First-principles data

We ran HSE06 (partly with r2SCAN force constants) + T-matrix and Boltzmann transport on N on O's site in rutile GeO2 in P42/mnm (charge -1, no free-carrier scattering, averaged over directions) (remark: the same calculation in r2SCAN missed its lab check on dopants that give free carriers; the defect's scattering is probably a little low) and found that its lattice thermal conductivity (LTC) with 1 × 10^17 defects/cm^3 at room temperature is 52.5 W/m-K, its κ$_{L}$ at room temperature with 1 × 10¹⁸ defects/cm³ is 52.4 W/m-K, its lattice thermal conductivity κ$_{l}$ (300 K, 1e19 defects/cm³) is 52.2 W/m-K, its lattice thermal conductivity at room temperature for a defect concentration of 1 × 10²⁰ cm⁻³ is 50.3 W/m-K and its phonon thermal conductivity at room temperature and a defect density of 1 × 10²¹ cm⁻³ is 39.7 W/m-K.
We ran PBEsol (partly with r2SCAN force constants) + T-matrix and Boltzmann transport on Mn incorporated on the C sublattice in 3C-CSi in F-43m (charge +2, 3 unpaired electrons, Mn relaxed off the site, like an interstitial beside a vacancy, no free-carrier scattering) (remark: the same calculation in r2SCAN missed its lab check on dopants that give free carriers; the defect's scattering is probably a little low; leaves out scattering by the defect's spin or reorientation; may not be converged in the phonon mesh; from a small supercell, whose images affect the defect strongly) and found that its lattice thermal conductivity (LTC) with 1 × 10^17 defects/cm^3 at room temperature is 480 W/m-K, its κ$_{L}$ at room temperature with 1 × 10¹⁸ defects/cm³ is 456 W/m-K, its lattice thermal conductivity κ$_{l}$ (300 K, 1e19 defects/cm³) is 338 W/m-K and its lattice thermal conductivity at room temperature for a defect concentration of 1 × 10²⁰ cm⁻³ is 155 W/m-K.
When an Y$_{B}$ center in cubic boron arsenide in #216 (neutral, Y relaxed off-center, resembling a vacancy-interstitial pair) is calculated with PBEsol (partly with r2SCAN force constants) + T-matrix and Boltzmann transport (remark: the same calculation in r2SCAN missed its lab check; rough, as it's largely extrapolated to long waves; from a small supercell, whose images affect the defect strongly), the phonon thermal conductivity at room temperature and a defect density of 1 × 10²¹ cm⁻³ is 30.9 W/m-K.
We ran HSE06 (partly with r2SCAN force constants) + T-matrix and Boltzmann transport on B on Be's site in wurtzite BeO in P63mc (charge +1, no free-carrier scattering, 1e20 defects/cm³, averaged over directions) (remark: the same calculation in r2SCAN missed its lab check on dopants that give free carriers) and found that its lattice thermal conductivity κ$_{L}$ at room temperature in the mass-only approximation for defect scattering is 378 W/m-K.
We ran HSE06 (partly with r2SCAN force constants) + T-matrix and Boltzmann transport on an Al$_{Ga}$ center in hexagonal gallium nitride (uncharged defects, mean over crystal directions) (remark: the same calculation in r2SCAN missed its lab check) and found that its lattice thermal conductivity (LTC) with 1 × 10^17 defects/cm^3 at room temperature is 238 W/m-K, its κ$_{L}$ at room temperature with 1 × 10¹⁸ defects/cm³ is 237 W/m-K, its lattice thermal conductivity κ$_{l}$ (300 K, 1e19 defects/cm³) is 227 W/m-K, its lattice thermal conductivity at room temperature for a defect concentration of 1 × 10²⁰ cm⁻³ is 177 W/m-K and its phonon thermal conductivity at room temperature and a defect density of 1 × 10²¹ cm⁻³ is 95.6 W/m-K.
When a N$_{i}$ center in B1 magnesium oxide (q = -1, no scattering by free electrons or holes) is calculated with r2SCAN + T-matrix and Boltzmann transport (remark: this method missed its lab check on dopants that give free carriers; the defect's scattering is probably a little low; rough, as an atom is too loosely held to be harmonic), the lattice thermal conductivity (LTC) with 1 × 10^17 defects/cm^3 at room temperature is 53.7 W/m-K, the κ$_{L}$ at room temperature with 1 × 10¹⁸ defects/cm³ is 53.2 W/m-K, the lattice thermal conductivity κ$_{l}$ (300 K, 1e19 defects/cm³) is 49.9 W/m-K, the lattice thermal conductivity at room temperature for a defect concentration of 1 × 10²⁰ cm⁻³ is 35.1 W/m-K and the phonon thermal conductivity at room temperature and a defect density of 1 × 10²¹ cm⁻³ is 12.4 W/m-K.
When a F$_{P}$ center in B3 aluminum phosphide (1E20 defects/cm3 of charge +2, F relaxes away from the ideal site, phonon scattering by carriers not included) is calculated with PBEsol (partly with r2SCAN force constants) + T-matrix and Boltzmann transport (remark: the same calculation in r2SCAN missed its lab check on dopants that give free carriers; the defect's scattering is probably a little low), the LTC at room temperature with the defect modelled solely by changes in interatomic force constants is 34.4 W/m-K.
When a Na$_{i}$ center in diamond cubic silicon in #227 (charge state +1, free-carrier scattering neglected, defect concentration 1 × 10²⁰ cm⁻³) is calculated with r2SCAN + T-matrix and Boltzmann transport (remark: this method missed its lab check on dopants that give free carriers), the κ$_{L}$ (300 K, massless defect, IFC perturbation only) is 120 W/m-K.
When Cl on C's site in C in Fd-3m (charge +2, 1 unpaired electron, no free-carrier scattering) is calculated with PBEsol (partly with r2SCAN force constants) + T-matrix and Boltzmann transport (remark: the same calculation in r2SCAN missed its lab check on dopants that give free carriers; leaves out scattering by the defect's spin or reorientation; from a small supercell, whose images affect the defect strongly; the force constants are rough), the lattice thermal conductivity (LTC) with 1 × 10^17 defects/cm^3 at room temperature is 2290 W/m-K, the κ$_{L}$ at room temperature with 1 × 10¹⁸ defects/cm³ is 2080 W/m-K, the lattice thermal conductivity κ$_{l}$ (300 K, 1e19 defects/cm³) is 1310 W/m-K and the lattice thermal conductivity at room temperature for a defect concentration of 1 × 10²⁰ cm⁻³ is 434 W/m-K.
When a H$_{Sb}$ center in B3 aluminum antimonide (1×10²⁰ cm⁻³ defects in the -2 charge state, H displaced on relaxation into an interstitial–vacancy-like pair, without phonon–carrier scattering) is calculated with r2SCAN + T-matrix and Boltzmann transport (remark: this method missed its lab check on dopants that give free carriers; the defect's scattering is probably a little low; rough, as an atom is too loosely held to be harmonic), the LTC at room temperature with the defect modelled solely by changes in interatomic force constants is 8.51 W/m-K.
When a Li$_{In}$ center in bixbyite indium(III) oxide in #206 (In(C2) site, q = -2, without phonon-carrier scattering, n$_{def}$ = 1e20 cm⁻³) is calculated with HSE06 (partly with r2SCAN force constants) + T-matrix and Boltzmann transport (remark: the same calculation in r2SCAN missed its lab check on dopants that give free carriers; the defect's scattering is probably a little low; the change in the bonds probably reaches beyond the atoms calculated; rough, as an atom is too loosely held to be harmonic), the lattice thermal conductivity at room temperature with a boundary scattering length of 20 nm is 3.27 W/m-K, the lattice thermal conductivity at room temperature with a boundary scattering length of 100 nm is 5.00 W/m-K and the lattice thermal conductivity at room temperature with a boundary scattering length of 1000 nm is 7.95 W/m-K.
When Nb on Hf's site in monoclinic HfO2 in P21/c (charge +1, no free-carrier scattering, 1e20 defects/cm³, averaged over directions) is calculated with HSE06 (partly with r2SCAN force constants) + T-matrix and Boltzmann transport (remark: the same calculation in r2SCAN missed its lab check on dopants that give free carriers; the defect's scattering is probably a little low; the host's anharmonic force constants fit less well than usual), the lattice thermal conductivity at room temperature with a boundary scattering length of 20 nm is 5.16 W/m-K, the lattice thermal conductivity at room temperature with a boundary scattering length of 100 nm is 8.01 W/m-K and the lattice thermal conductivity at room temperature with a boundary scattering length of 1000 nm is 11.1 W/m-K.
We ran HSE06 (partly with r2SCAN force constants) + T-matrix and Boltzmann transport on a Si$_{N}$ center in zinc-blende boron nitride (charge state -1, free-carrier scattering neglected, defect concentration 1 × 10²⁰ cm⁻³) (remark: the same calculation in r2SCAN missed its lab check on dopants that give free carriers; the defect's scattering is probably a little low) and found that its LTC at room temperature with the defect modelled solely by changes in interatomic force constants is 627 W/m-K.
When a Li$_{In}$ center in zinc-blende indium arsenide (q = -2, no scattering by free electrons or holes) is calculated with PBEsol (partly with r2SCAN force constants) + T-matrix and Boltzmann transport (remark: the same calculation in r2SCAN missed its lab check on dopants that give free carriers; the defect's scattering is probably a little low; the change in the bonds probably reaches beyond the atoms calculated; the host's gap nearly or wholly closes in this functional), the lattice thermal conductivity (LTC) with 1 × 10^17 defects/cm^3 at room temperature is 20.8 W/m-K, the κ$_{L}$ at room temperature with 1 × 10¹⁸ defects/cm³ is 20.4 W/m-K, the lattice thermal conductivity κ$_{l}$ (300 K, 1e19 defects/cm³) is 17.8 W/m-K, the lattice thermal conductivity at room temperature for a defect concentration of 1 × 10²⁰ cm⁻³ is 10.3 W/m-K and the phonon thermal conductivity at room temperature and a defect density of 1 × 10²¹ cm⁻³ is 4.23 W/m-K.
When a Ca$_{Si}$ center in β-silicon nitride in #176 (-2 charge state, 1 × 10²⁰ defects per cm³, excluding scattering by free carriers, isotropic average) is calculated with HSE06 (partly with r2SCAN force constants) + T-matrix and Boltzmann transport (remark: the same calculation in r2SCAN missed its lab check on dopants that give free carriers; the defect's scattering is probably a little low; this method makes the pure crystal's conductivity far too high), the lattice thermal conductivity at room temperature with a boundary scattering length of 20 nm is 15.4 W/m-K, the lattice thermal conductivity at room temperature with a boundary scattering length of 100 nm is 25.4 W/m-K and the lattice thermal conductivity at room temperature with a boundary scattering length of 1000 nm is 36.3 W/m-K.
We ran HSE06 (partly with r2SCAN force constants) + T-matrix and Boltzmann transport on a Hf$_{Al}$ center in alpha-aluminum oxide in #167 (charge state q = 0, spin S = 1/2, defect density 1×10²⁰ cm⁻³) (remark: the same calculation in r2SCAN missed its lab check; leaves out scattering by the defect's spin or reorientation; may not be converged in the phonon mesh; the force constants are rough) and found that its phonon thermal conductivity normal to the c-axis at room temperature is 24.1 W/m-K and its κ$_{ph}$(300 K) along c is 24.9 W/m-K.
We ran r2SCAN + T-matrix and Boltzmann transport on a H$_{i}$ center in wurtzite zinc oxide (charge state +1, free-carrier scattering neglected, directionally averaged) (remark: this method missed its lab check on dopants that give free carriers; the defect's scattering is probably a little low; rough, as an atom is too loosely held to be harmonic) and found that its lattice thermal conductivity (LTC) with 1 × 10^17 defects/cm^3 at room temperature is 48.0 W/m-K, its κ$_{L}$ at room temperature with 1 × 10¹⁸ defects/cm³ is 47.2 W/m-K, its lattice thermal conductivity κ$_{l}$ (300 K, 1e19 defects/cm³) is 42.5 W/m-K, its lattice thermal conductivity at room temperature for a defect concentration of 1 × 10²⁰ cm⁻³ is 28.3 W/m-K and its phonon thermal conductivity at room temperature and a defect density of 1 × 10²¹ cm⁻³ is 11.5 W/m-K.
We ran HSE06 (partly with r2SCAN force constants) + T-matrix and Boltzmann transport on a Mn$_{Si}$ center in zinc-blende Ge$_{0.5}$Si$_{0.5}$ (ordered structure, neutral charge state, 3 unpaired electrons) (remark: the same calculation in r2SCAN missed its lab check; leaves out scattering by the defect's spin or reorientation; rough, as its electronic state depends on the k-points; the real, disordered material conducts heat much less well) and found that its lattice thermal conductivity (LTC) with 1 × 10^17 defects/cm^3 at room temperature is 130 W/m-K, its κ$_{L}$ at room temperature with 1 × 10¹⁸ defects/cm³ is 113 W/m-K, its lattice thermal conductivity κ$_{l}$ (300 K, 1e19 defects/cm³) is 75.0 W/m-K and its lattice thermal conductivity at room temperature for a defect concentration of 1 × 10²⁰ cm⁻³ is 30.8 W/m-K.
We ran HSE06 (partly with r2SCAN force constants) + T-matrix and Boltzmann transport on V_P in zinc-blende boron phosphide in #216 (charge state +1, free-carrier scattering neglected, defect concentration 1 × 10²⁰ cm⁻³) (remark: the same calculation in r2SCAN missed its lab check on dopants that give free carriers; from a small supercell, whose images affect the defect strongly; a lower structure may have been missed; this charge state may not be the stable one) and found that its lattice thermal conductivity at room temperature with a boundary scattering length of 20 nm is 24.0 W/m-K, its lattice thermal conductivity at room temperature with a boundary scattering length of 100 nm is 47.0 W/m-K and its lattice thermal conductivity at room temperature with a boundary scattering length of 1000 nm is 78.8 W/m-K.
We ran HSE06 (partly with r2SCAN force constants) + T-matrix and Boltzmann transport on an O$_{i}$ center in wurtzite aluminum nitride in #186 (charge state +1, 1 unpaired electron, free-carrier scattering neglected, defect concentration 1 × 10²⁰ cm⁻³) (remark: the same calculation in r2SCAN missed its lab check on dopants that give free carriers; the defect's scattering is probably a little low; leaves out scattering by the defect's spin or reorientation) and found that its phonon thermal conductivity normal to the c-axis at room temperature is 191 W/m-K and its κ$_{ph}$(300 K) along c is 175 W/m-K.
We ran HSE06 (partly with r2SCAN force constants) + T-matrix and Boltzmann transport on a Cr$_{In}$ center in ZnInGaO$_{4}$ (indium gallium zinc oxide) in #160 (direction-averaged, ordered cell, neutral charge state with 3 unpaired electrons, n$_{def}$ = 1×10^20 cm^-3) (remark: the same calculation in r2SCAN missed its lab check; leaves out scattering by the defect's spin or reorientation; the real, disordered material conducts heat much less well) and found that its lattice thermal conductivity κ$_{L}$ at room temperature in the mass-only approximation for defect scattering is 24.3 W/m-K and its LTC at room temperature with the defect modelled solely by changes in interatomic force constants is 24.7 W/m-K.
We ran r2SCAN + T-matrix and Boltzmann transport on an In$_{Ga}$ center in beta-gallium(III) oxide (1 × 10²⁰ charge-neutral defects per cm³ on octahedral gallium sites, mean over crystal directions) (remark: this method missed its lab check) and found that its lattice thermal conductivity at room temperature with a boundary scattering length of 20 nm is 5.74 W/m-K, its lattice thermal conductivity at room temperature with a boundary scattering length of 100 nm is 9.21 W/m-K and its lattice thermal conductivity at room temperature with a boundary scattering length of 1000 nm is 13.9 W/m-K.
When a Se$_{As}$ center in zinc-blende aluminum arsenide (charge state +1, free-carrier scattering neglected, defect concentration 1 × 10²⁰ cm⁻³) is calculated with HSE06 (partly with r2SCAN force constants) + T-matrix and Boltzmann transport (remark: the same calculation in r2SCAN missed its lab check on dopants that give free carriers; the change in the bonds probably reaches beyond the atoms calculated), the lattice thermal conductivity κ$_{L}$ at room temperature in the mass-only approximation for defect scattering is 99.2 W/m-K.
When interstitial Si in zinc-blende GaP in F-43m (charge +2, no free-carrier scattering, 1e20 defects/cm³) is calculated with PBEsol (partly with r2SCAN force constants) + T-matrix and Boltzmann transport (remark: the same calculation in r2SCAN missed its lab check on dopants that give free carriers; the defect's scattering is probably a little low; from a small supercell, whose images affect the defect strongly), the lattice thermal conductivity at room temperature with a boundary scattering length of 20 nm is 5.85 W/m-K, the lattice thermal conductivity at room temperature with a boundary scattering length of 100 nm is 12.3 W/m-K and the lattice thermal conductivity at room temperature with a boundary scattering length of 1000 nm is 27.1 W/m-K.